r²SCAN+rVV10 run on Ru(EtCp)2 adsorbed on bare Ge(100), with buckled dimers (p(2×2)), undissociated, 0.78 molecules/nm² (remark: partly dissociated, with a bond stretched by over 18%) finished: shortest adsorbate–surface Ru–Ge distance = 2.54 Å, shortest adsorbate–surface C–Ge distance = 2.30 Å, largest Δd(Ru-C) on adsorption = 1.592 Å, largest change in C-C bond length on adsorption = 0.064 Å